Calculated properties

Task: estimate the HSE06 result for a neutral N vacancy (site 1 of 2) in Hf8C2N3 in C2/m (26-atom cell).
Answer: density of states within about 0.4 eV of the Fermi level 0.367 states/eV per atom

Task: estimate the r2SCAN result for a neutral vacant Co site (Va_Co) in Al3Ni2CoRu2 in R3m, #160 (supercell of 32 atoms).
Answer: density of states within about 0.4 eV of the Fermi level 0.465 states/eV per atom, spin polarisation near the Fermi level -33.10 %, net spin moment of the cell 10.29 μB and largest spin moment on one atom 2.230 μB

Q: What does PBEsol give for neutral interstitial Hf (Hf_i) in Ti3HfN in Pmn2_1, #31 (supercell of 30 atoms)?
A: The density of states within about 0.4 eV of the Fermi level is 0.828 states/eV per atom.

Q: What does r2SCAN give for a La substitutional on Hf (La_Hf) (12-fold site) in Hf5Te4 in I4/m, #87 (sublattice concentration 1/15)?
A: The density of states within about 0.4 eV of the Fermi level is 0.582 states/eV per atom.

Q: What does rVV10 give for a Re substitutional on Ta (Re_Ta) (site 2 of 2) in 4H(b)-TaSe2 (sublattice concentration 1/12)?
A: The density of states within about 0.4 eV of the Fermi level is 0.501 states/eV per atom.

Task: estimate the HSE06 result for the neutral H interstitial (H_i) in InCa6O8 in Fm-3m, #225 (supercell of 30 atoms).
Answer: density of states within about 0.4 eV of the Fermi level 0.278 states/eV per atom

Q: What does r2SCAN give for AlNbF5 in C2/m, #12 (remark: doubtful: the average over energy may be far from the value at the Fermi level itself, and can even change the other way)?
A: The density of states within about 0.4 eV of the Fermi level is 0.726 states/eV per atom.

Q: What does PBEsol give for Sn2Ni3Zr2 in R3m, #160?
A: The density of states within about 0.4 eV of the Fermi level is 0.539 states/eV per atom.

Task: estimate the OFR2 result for Zn6CaSr5 in Cmmm, #65.
Answer: density of states within about 0.4 eV of the Fermi level 0.739 states/eV per atom

Task: estimate the PBEsol result for a Zn substitutional on Cu (Zn_Cu) in Al8CuPtIr2 in P422, #89 (sublattice concentration 1/4).
Answer: density of states within about 0.4 eV of the Fermi level 0.440 states/eV per atom

Q: What does optB86b-vdW give for Ta4N5 in I4/m, #87?
A: The density of states within about 0.4 eV of the Fermi level is 0.194 states/eV per atom.

Task: estimate the vdW-DF3-opt1 result for neutral antisite Ag on the In sublattice (Ag_In) in InAgScY in F-43m, #216 (supercell of 32 atoms).
Answer: density of states within about 0.4 eV of the Fermi level 0.933 states/eV per atom

Q: What does LDA give for GaNiSc2 in P4/mmm, #123?
A: The density of states within about 0.4 eV of the Fermi level is 0.666 states/eV per atom.

Task: estimate the LDA result for Sn8Cu5Au3 in P-3m1, #164.
Answer: density of states within about 0.4 eV of the Fermi level 0.349 states/eV per atom

Task: estimate the r2SCAN+D3(BJ)-ATM+SOC result for a neutral C interstitial in Ca3Ag2Al7 in R-3m (48-atom cell).
Answer: density of states within about 0.4 eV of the Fermi level 0.344 states/eV per atom

Task: estimate the rev-vdW-DF2 result for a Cl substitutional on S (Cl_S) (next to 2 Hf and 1 Zr) in Zr2HfS3Te3 in P1, #1 (sublattice concentration 1/12).
Answer: density of states within about 0.4 eV of the Fermi level 0.268 states/eV per atom

Task: estimate the PBEsol result for a neutral vacant Si site (Va_Si) (site 2 of 6) in Si5C in P-4m2, #115 (supercell of 48 atoms) (remark: doubtful).
Answer: density of states within about 0.4 eV of the Fermi level 0.151 states/eV per atom

Task: estimate the PBEsol result for Al4IrFe3 in P4/mmm, #123.
Answer: density of states within about 0.4 eV of the Fermi level 0.895 states/eV per atom, spin polarisation near the Fermi level -50.20 % and largest spin moment on one atom 0.791 μB

Q: What does r2SCAN+rVV10 give for a Fe substitutional on vanadium (Fe_V) in VBa2S4 in I4/mmm, #139 (sublattice concentration 1/5)?
A: The density of states within about 0.4 eV of the Fermi level is 0.348 states/eV per atom, the spin polarisation near the Fermi level is 60.98 %, the net spin moment of the cell is 7.879 μB and the largest spin moment on one atom is 3.738 μB.

Task: estimate the HSE06 result for an As substitutional on S (As_S) in Ni3MnS4 in P-43m, #215 (sublattice concentration 1/16).
Answer: density of states within about 0.4 eV of the Fermi level 0.326 states/eV per atom

Task: estimate the HSE06 result for a Ge substitutional on N (Ge_N) in Al2NP in P-4m2, #115 (sublattice concentration 1/8).
Answer: density of states within about 0.4 eV of the Fermi level 0.087 states/eV per atom

Q: What does PBEsol give for Mn substituting for Zn (6-fold site) in Zn2Mo3O8 in P63mc (1 in 4) (remark: doubtful: this method may have relaxed the cell to another structure than the given one)?
A: The density of states within about 0.4 eV of the Fermi level is 0.175 states/eV per atom and the spin polarisation near the Fermi level is 37.23 %.

Task: estimate the PBEsol result for BiMg15 in P-6m2, #187.
Answer: density of states within about 0.4 eV of the Fermi level 0.444 states/eV per atom

Q: What does MS-B86bl give for Cr substituting for Mn in Yb2MnSe4 in I41/amd (1 in 4) (remark: 4f moments left out)?
A: The density of states within about 0.4 eV of the Fermi level is 0.134 states/eV per atom, the spin polarisation near the Fermi level is 98.21 %, the net spin moment of the cell is 19 μB and the largest spin moment on one atom is 4.335 μB.

Q: What does BLYP give for a Zr substitutional on Ca (Zr_Ca) in IrCa6Sr2 in Fm-3m, #225 (sublattice concentration 1/24)?
A: The density of states within about 0.4 eV of the Fermi level is 0.866 states/eV per atom.

Task: estimate the r2SCAN result for Hf3Se4Te2 in P3m1.
Answer: density of states within about 0.4 eV of the Fermi level 0.148 states/eV per atom

Q: What does HSE06 give for CrSb3S8 in R-3m, #166?
A: The density of states within about 0.4 eV of the Fermi level is 0.238 states/eV per atom, the spin polarisation near the Fermi level is -14.58 % and the largest spin moment on one atom is 2.779 μB.

Task: estimate the LDA result for a neutral vacant Te site (Va_Te) (site 1 of 2) in Y6SbTe3S2 in C2/m, #12 (supercell of 36 atoms).
Answer: density of states within about 0.4 eV of the Fermi level 0.464 states/eV per atom

Q: What does r2SCAN give for a neutral vacant Te site (Va_Te) (next to 1 Sn and 3 V) in SnCrV3Te8 in R3m, #160 (supercell of 26 atoms)?
A: The density of states within about 0.4 eV of the Fermi level is 0.415 states/eV per atom, the spin polarisation near the Fermi level is 68.37 %, the net spin moment of the cell is 17.75 μB and the largest spin moment on one atom is 3.381 μB.

Task: estimate the PBEsol result for an In substitutional on W (In_W) in alpha-WC (sublattice concentration 1/18).
Answer: density of states within about 0.4 eV of the Fermi level 0.231 states/eV per atom

Task: estimate the r2SCAN result for RhIr2S8 in P-1, #2.
Answer: density of states within about 0.4 eV of the Fermi level 0.319 states/eV per atom and energy of mixing from Ir3S8 and Rh3S8 in the R-3 structure 3.254 meV/atom

Task: estimate the PBEsol result for Sb substituting for Bi (site 2 of 2) in Sr3BiO6 in R-3 (1 in 4).
Answer: density of states within about 0.4 eV of the Fermi level 0.871 states/eV per atom